formula  symmetry  theory  result
trigonal BaCa$_{2}$As$_{2}$  P$\bar{3}$m1  PET-OMAD-S (machine-learned potential)  energy of formation -1.17 eV per atom
trigonal Ti$_{3}$Mo$_{2}$Zr$_{3}$C$_{8}$  P3m1  PET-OMAD-S (machine-learned potential)  volume 13.9 Å³ per atom
rhombohedral Na$_{2}$Li$_{2}$SrP$_{2}$  R$\bar{3}$m  WC  mean electron mass 0.38 electron masses
tetragonal Mo$_{2}$CuRh  I4/mmm  HSE06  calculated band gap 0.00 eV
BaGa2Al4  Cmmm  r2SCAN+SOC  density of states within about 0.2 eV of the Fermi level 0.279 states/eV per atom
Mg2CdS2Se  Cmc21  PET-OMat-S (machine-learned potential)  bulk modulus 51 GPa
cubic Sc$_{5}$AgSe$_{8}$  F$\bar{4}$3m  PBEsol  birefringence (extraordinary less ordinary index) 0.000
CoNiSn4  P4/mmm  AM05  density of states within about 0.2 eV of the Fermi level 0.392 states/eV per atom
Ta3Pt  Pm-3n  WC  density of states within about 0.2 eV of the Fermi level 1.247 states/eV per atom
hexagonal NaCdSb  P6$_{3}$/mmc  HSE06  volume 28.8 Å³ per atom
tetragonal LaAgF$_{4}$  P4/mmm  r2SCAN  volume 15.9 Å³ per atom
trigonal CsKTiF$_{6}$  P312  PBEsol  bulk modulus 17 GPa